Computed values

[r²SCAN+rVV10] ZrC(100) [Fm-3m] on an InSe(0001) [R3m] substrate: minimum atom–atom distance between film and substrate = 3.00 angstrom, interface dipole potential = -0.12 eV
[r²SCAN+rVV10 with HSE06 band edges] Fm-3m Cu(110) on P213 FeSi(110) (remark: this method failed a lab check: a barrier's change between two metals on one substrate): electron barrier height = 0.80 eV, hole barrier height = 0.66 eV
[r²SCAN+rVV10 with HSE06 band edges] LaLuO3(100) [Pnma]/MgAl2O4(110) [Fd-3m] heterointerface: valence-band offset (LaLuO3 minus MgAl2O4) = 0.53 eV, conduction-band offset (LaLuO3 minus MgAl2O4) = -0.18 eV
[HSE06 with spin–orbit coupling] In0.125Al0.875Sb/InAs on GaSb(001): conduction-band offset (InAs minus In0.125Al0.875Sb) = -1.393 eV, valence-band offset (In0.125Al0.875Sb minus InAs) = 0.304 eV, calculated band gap of In0.125Al0.875Sb = 1.352 eV, calculated band gap of InAs = 0.263 eV